First-principles data

## hafnium tin oxide (Hf<sub>3</sub>SnO<sub>8</sub>) in Pmm2, no. 25
PBEsol results
hole effective mass m<sub>h</sub>* harmonically averaged over directions: 1.380 m₀

## RuNi<sub>3</sub>Ge<sub>2</sub>Si<sub>2</sub> in Pm, no. 6, -3% biaxial strain in the (001) plane
LDA results
density of electronic states g(E) within roughly 0.2 eV on either side of the Fermi level: 0.239 states/eV per atom

## Li9P2N in R-3m
optB86b-vdW results
hole effective mass m<sub>h</sub>* harmonically averaged over directions: 0.953 m₀

## TeMoO<sub>6</sub> in I4/m, no. 87
SevenNet-l3i5 (machine-learned potential) results
mean atomic volume: 13.4 Å³/atom

## ordered In<sub>0.25</sub>Ga<sub>0.25</sub>Al<sub>0.5</sub>P in Pmm2, no. 25
PBEsol results
lattice parameter along the a axis: 3.928 Å
b lattice parameter: 7.881 Å
unit-cell parameter c: 5.549 Å
ρ<sub>calc</sub>: 3.503 g/cm3
mean NN distance: 2.382 Å

## ordered AlAs<sub>0.75</sub>Sb<sub>0.25</sub> in Pmm2, no. 25, -2.4% biaxial strain in the (100) plane, other dimensions held
PBE results
remark: doubtful
ε<sub>s</sub>: 11.9

## cubic perovskite BiAlO<sub>3</sub> in Pm-3m, no. 221, at 8 GPa
PBEsol results
lowest zone-centre optic mode frequency (negative when imaginary): -148.3 cm⁻¹
direction-averaged optical dielectric constant: 8.013
n<sub>∞</sub> (orientational average): 2.831
optical birefringence (extraordinary minus ordinary): 0.000

## beta-Zr<sub>2</sub>N<sub>2</sub>S, +3% uniaxial strain along [1-100], other dimensions held
LDA results
lowest zone-centre optic mode frequency (negative when imaginary): 68.00 cm⁻¹
direction-averaged optical dielectric constant: 9.750
n<sub>∞</sub> (orientational average): 3.123

## hafnium zirconium vanadium oxide (Hf<sub>2</sub>ZrVO<sub>8</sub>) in Cmmm, no. 65
PET-OMat-S (machine-learned potential) results
mean atomic volume: 12.2 Å³/atom

## ordered Ag<sub>2</sub>S<sub>0.5</sub>Te<sub>0.5</sub> in R-3m, no. 166
LDA results
mean atomic volume: 20.9 Å³/atom

## Pb<sub>2</sub>SiSe<sub>4</sub> in P2<sub>1</sub>/c, no. 14, -0.75% biaxial strain in the (001) plane
r2SCAN results
hole effective mass m<sub>h</sub>* harmonically averaged over directions: 0.450 m₀

## Cu3PTe4 in I-42m, -1% biaxial strain in the (100) plane
r2SCAN results
density of electronic states g(E) within roughly 0.2 eV on either side of the Fermi level: 0.143 states/eV per atom
total energy per atom referenced to zero strain: 1.244 meV atom⁻¹
average in-plane stress (tensile positive): -0.760 GPa